gas-phase dissociative ionization e⁻ + RuCpCl(CO) → RuCpCl + CO⁺ + 2 e⁻ by ωB97M-V//ωB97X-D3(BJ) (remark: not checked against measurements) => reaction threshold energy from thermochemistry at 0 K 15.56 eV
gas-phase electron-impact dissociative ionization Hf(OH)$_{2}$ + e⁻ → OH⁺ + Hf(OH) + 2e⁻ by B2GP-PLYP-D3(BJ)//ωB97X-D3(BJ) (remark: not checked against measurements) => reaction threshold energy from thermochemistry at 0 K 18.61 eV
gas-phase ion-pair formation e⁻ + AlMe2I → AlMeI⁺ + CH3⁻ + e⁻ by CCSD(T)//ωB97X-D3(BJ) (remark: not checked against measurements) => reaction threshold energy from thermochemistry at 0 K 10.13 eV
dissociative ionization of gaseous PbI$_{3}$ by electron impact to give rearranged PbI$_{2}$⁺, neutral I and 2 outgoing electrons by CCSD(T)//ωB97X-D3(BJ) (remark: not checked against measurements) => reaction threshold energy from thermochemistry at 0 K 9.12 eV
O⁻ formation from gaseous SiO(OH) by electron-induced ion-pair dissociation, leaving Si(OH)⁺ by CCSD(T)//ωB97X-D3(BJ) (remark: not checked against measurements) => reaction threshold energy from thermochemistry at 0 K 10.89 eV
gas-phase dissociative electron attachment e⁻ + ZrCl3(SMe) → ZrCl3 + SMe⁻ by B2GP-PLYP-D3(BJ)//ωB97X-D3(BJ) (remark: not checked against measurements) => reaction threshold energy from thermochemistry at 0 K 1.96 eV
dissociative ionization of gas-phase ZrH$_{2}$Cl by electron impact to give ZrHCl⁺ + H + 2e⁻ by B2GP-PLYP-D3(BJ)//ωB97X-D3(BJ) (remark: not checked against measurements; a structure keeps a stray imaginary mode) => reaction threshold energy from thermochemistry at 0 K 10.09 eV
gas-phase dissociative ionization e⁻ + GeMe3(dmae) → GeMe3 + dmae⁺ (rearranged) + 2 e⁻, dmae: 2-dimethylaminoethoxo by B2GP-PLYP-D3(BJ)//ωB97X-D3(BJ) (remark: not checked against measurements) => reaction threshold energy from thermochemistry at 0 K 8.86 eV
the gas-phase dissociative ionization e⁻ + GeCl3(NCO) → GeCl2(NCO) + Cl⁺ + 2 e⁻ by PBE0-D3(BJ)//ωB97X-D3(BJ) (remark: not checked against measurements) => reaction threshold energy from thermochemistry at 0 K 16.76 eV
the gas-phase dissociative ionization e⁻ + SnF(dmamp) → Sn(dmamp) + F⁺ + 2 e⁻, dmamp: 1-dimethylamino-2-methyl-2-propoxo by B2GP-PLYP-D3(BJ)//ωB97X-D3(BJ) (remark: not checked against measurements) => reaction threshold energy from thermochemistry at 0 K 22.84 eV
O⁻ formation via the gas-phase ion-pair process SiO + e → O⁻ + Si⁺ + e by CCSD(T)//ωB97X-D3(BJ) (remark: not checked against measurements) => reaction threshold energy from thermochemistry at 0 K 14.84 eV
the gas-phase ion-pair formation e⁻ + NiF(acac) → Ni(acac)⁺ + F⁻ + e⁻, acac: acetylacetonato by r2SCAN-D4//ωB97X-D3(BJ) (remark: not checked against measurements) => reaction threshold energy from thermochemistry at 0 K 8.61 eV